Simulation summary

We ran r2SCAN+rVV10 on C20H24N2O10 (space group #2) and found that its calculated direct band gap is 2.90 eV.
We ran r2SCAN+rVV10 shifted to the HSE06 gap on C14H8Cl2N4 (space group P21/c) and found that its real part of the refractive index at 589 nm with the electric field 7° off the a axis is 1.64, its refractive index for 589 nm light polarised parallel to the b-axis is 2.02 and its n (λ = 589 nm, E nearly ⊥ ab) is 2.10.
We ran r2SCAN meta-GGA on scandium iron phosphide (ScFeP) (space group #11) and found that its average atomic basin volume of scandium from Bader analysis is 10.2 Å3, its average atomic basin volume of iron from Bader analysis is 13.1 Å3 and its average atomic basin volume of phosphorus from Bader analysis is 20.0 Å3.
When SrYPt2Zn2 intermetallic (space group #164) is calculated with r2SCAN meta-GGA, the strontium electric field gradient (Vzz) is -5.68 ×10²¹ V/m², the asymmetry parameter of the electric field gradient at Sr is 0.00, the Sr quadrupolar coupling magnitude is 41.9 MHz, the highest pure quadrupole resonance frequency of strontium is 6.98 MHz, the yttrium electric field gradient (Vzz) is -1.49 ×10²¹ V/m² and the asymmetry parameter of the electric field gradient at Y is 0.00.